Calculated properties

According to r²SCAN, a Ga atom (bonded to 5 O; 3.65 Å from the defect) at interstitial H (charge -1; as H on metal; nearest metals Ga at 1.7 Å, Zn at 1.8 Å, Zn at 2.1 Å, Zn at 3.3 Å and Ga at 3.7 Å) in low-density amorphous InGaZnO4 (5.53 g/cm³) (remark: such values missed their lab check; a learned potential made the glass; usually not the lowest form at this charge; includes a lasting rearrangement of the glass) has a gallium-71 quadrupolar coupling C_Q of -24.9 MHz and an electric field gradient asymmetry parameter of 0.05.